Computed values

formula, space group, case, theory, remark, result
CuSe2 on 3C-SiC(110), -, -, r²SCAN, -, interface energy 1.50 J/m²
Na3VBr6, C2, -, r2SCAN + SOC, -, magnetic anisotropy constant 0.0049 MJ/m³; magnetic anisotropy energy 0.0084 meV per magnetic atom
Zn0.25Mn0.75S, F-43m, configurationally random alloy, HSE, -, calculated band gap 3.43 eV
YSc2IrO8, Cmmm, -, r²SCAN, -, states at Fermi level with spin-orbit coupling 0.16 per eV per atom
Fe2Co4GaSi, R-3m, -, r2SCAN + SOC, -, "orbital moments (spins along c, Fe) 0.044 μB; orbital moments (spins along c, Si) -0.003 μB; orbital moments (spins along a, Fe) 0.043 μB; orbital moments (spins along a, Si) -0.003 μB"
Ba3CdTa2O9, P-3m1, "Cd vacancy (VCd), in the growth regime where the defect forms most readily", r2SCAN with HSE06 band edges, further charges may be stable, formation energy with Fermi level at valence band top (charge 0) 3.92 eV
MnTiSe3, C2/m, -, r2SCAN + SOC, -, magnetic anisotropy constant 0.14 MJ/m³; magnetic anisotropy energy 0.094 meV per magnetic atom
YPtAuZn, R3m, 197Au nuclear gamma resonance (NGR) spectrum, r²SCAN, -, quadrupole splitting (Au) 1.83 mm/s; field gradient Vzz (Au) 17.2 ×10²¹ V/m²; field gradient's asymmetry (Au) 0.00
BaMoSbO6, P312, -, r2SCAN+U, -, rms displacement along one axis at 0 K (Ba) 0.041 Å; rms displacement along one axis at 0 K (Mo) 0.034 Å; rms displacement along one axis at 0 K (Sb) 0.033 Å; rms displacement along one axis at 0 K (O) 0.059 Å
PtAs2(100) [Pa-3] grown on SnO(001) [P4/nmm], -, -, r2SCAN+rVV10 with HSE06 band edges, -, valence offset (film less substrate) -0.12 eV; conduction offset (film less substrate) 0.28 eV
CaTi4(PO4)6, R-3, T/K = 300, r²SCAN, -, lattice thermal conductivity 1.8 W/(m K); isotopically pure lattice thermal conductivity 1.8 W/(m K); lattice thermal conductivity in 100 nm grains 1.7 W/(m K); lattice thermal diffusivity 0.87 mm²/s; heat capacity weighted anharmonic linewidth percent of frequency 3.1
Pd3P2S8, P-3m1, "Gd on Pd's site, in the growth that favours it most", r2SCAN+rVV10 with HSE06 band edges, -, formation energy with Fermi level at valence band top (charge +1) 0.42 eV